Calculations on LaHf3N4 (P6_3/mmc, hexagonal) with r2SCAN yield a ΔH_f of -1.82 eV/atom.

Calculations on Ti3CSe (Cmcm, orthorhombic) with r2SCAN yield a ΔH_f of -1.02 eV/atom.

Calculations on HfZr3O8 (I-42m) with PBE0 yield a ΔH_f of -3.59 eV/atom.

Calculations on CeMn4Al8 (I4/mmm, tetragonal) with r2SCAN yield a ΔH_f of -0.35 eV/atom.

With PBEsol, we obtain for stannite Cu2ZnGeTe4 a ΔH_f of -0.14 eV/atom.

With r2SCANh, we obtain for RaTi2O5 (Pnma, orthorhombic) a ΔH_f of -3.38 eV/atom.

With r2SCAN, we obtain for Sc4As3Se (Cmmm, orthorhombic) a ΔH_f of -1.70 eV/atom.

Calculations on PbZnVO4(OH) (lead zinc vanadate hydroxide) (Pnma, orthorhombic) with r2SCAN+U yield a ΔH_f of -1.88 eV/atom.

Calculations on Ce3Ta2N6 (I4/mmm) with r2SCAN yield a ΔH_f of -1.62 eV/atom.

With HSE06, we obtain for BaSrTa2O7 (Immm) a ΔH_f of -3.15 eV/atom.

With r2SCAN, we obtain for MgZr(BO3)2 (R-3, rhombohedral) a ΔH_f of -3.04 eV/atom.

Calculations on cubic perovskite strontium ferrate(IV) (Pm-3m, cubic) with r2SCAN yield a ΔH_f of -2.29 eV/atom.

With r2SCAN, we obtain for Pd2InSe3 (P-3m1) a ΔH_f of -0.46 eV/atom.

With r2SCAN, we obtain for ZrSn2O6 (P42/mnm) a ΔH_f of -2.45 eV/atom.

With r2SCAN, we obtain for Ag6RhF12 (R-3) a ΔH_f of -1.41 eV/atom.

Calculations on In8Te (I4/mmm, tetragonal) with r2SCAN yield a ΔH_f of -0.01 eV/atom.

Calculations on Cu2ZnGeTeS3 (Cm, monoclinic) with HSE06 yield a ΔH_f of -0.48 eV/atom.

Calculations on Sr3Ga2O6 (R-3c, rhombohedral) with HSE06 yield a ΔH_f of -2.48 eV/atom.

Calculations on Sc2Ni2Zn (Immm) with r2SCAN yield a ΔH_f of -0.49 eV/atom.

With r2SCAN, we obtain for La2Pt3Si5 (Ibam, orthorhombic) a ΔH_f of -1.06 eV/atom.

With rev-vdW-DF2, we obtain for CsNO2 (cesium nitrite) (P3_121, trigonal) a ΔH_f of -1.05 eV/atom. In the lab, CsNO2 (Pm-3m) shows a formation enthalpy of -369.45 kJ/mol, or -0.95727 eV/atom (298.15 K).

With r2SCAN, we obtain for Mg4CuIn (I422) a ΔH_f of -0.04 eV/atom.

Calculations on Mg4MnTe5 (I-4) with r2SCAN+rVV10 yield a ΔH_f of -0.93 eV/atom.

Calculations on BiCu3S4 (Pmn21) with r2SCAN yield a ΔH_f of -0.29 eV/atom.

With r2SCAN+rVV10, we obtain for Cd3BeTe4 (I-42m, tetragonal) a ΔH_f of -0.49 eV/atom.

Calculations on PrNiZn4 (P-6m2, hexagonal) with r2SCAN yield a ΔH_f of -0.35 eV/atom.

With r2SCAN, we obtain for BaPdSb2 (Cmcm, orthorhombic) a ΔH_f of -0.91 eV/atom.

Calculations on RhAg7 (Fm-3m) with r2SCAN yield a ΔH_f of 0.08 eV/atom.

With r2SCAN, we obtain for Cu2CdSnTe3S (Cm, monoclinic) a ΔH_f of -0.32 eV/atom.

Calculations on Rb2W2O7 (rubidium ditungstate) (P2_1/c, monoclinic) with r2SCANh yield a ΔH_f of -2.36 eV/atom.

Calculations on Cu2GaBSe4 (I-4, tetragonal) with r2SCAN+rVV10 yield a ΔH_f of -0.36 eV/atom.

With HSE06+D3, we obtain for (CH3NH3)2CdBr4 (Cmce) a ΔH_f of -0.51 eV/atom.